Computed values

At the DFT (r2SCAN) level, tetragonal SrLi2S2 (I4_1/amd, #141) shows a computed electronic band gap of 3.54 eV.
At the DFT (r2SCAN) level, Fe5Al3 (Cmmm) (+1.5% uniaxial strain along [001], other dimensions held) (remark: doubtful: it relaxed to a cell whose proportions differ from the given one's by over 8%) shows an optical reflectance for 589 nm light of 50.29 %, an index of refraction at 589 nm of 2.963, an optical extinction coefficient at a wavelength of 589 nm of 2.852, an index of refraction at 193 nm of 1.847 and an optical extinction coefficient at a wavelength of 193 nm of 2.019.